Compound & Case & Functional & Remark & log10 of the uptake rate ratio of Mo(110) to TiO$_2$ at 250 °C & log10 of the uptake rate ratio of Mo(110) to TiO$_2$ at 400 °C & log10 of the uptake rate ratio of Mo(110) to TiO$_2$ at 550 °C \\
\hline
clean Mo(110) surface versus an a-TiO$_2$ surface with 4.1 OH groups per nm² & initial uptake of MoOCl4 with no inhibitor, precursor supplied at 10 Pa & transition-state theory on r²SCAN+rVV10 (no better than guessing on published processes) & this method missed its lab check on sticking probabilities; first steps on ideal surfaces, not a film's selectivity; one patch of a glass that a learned potential made; this approach missed its lab check on selectivity; uptake on Mo(110) may be too high & 0.0 & 0.3 & 0.9 \\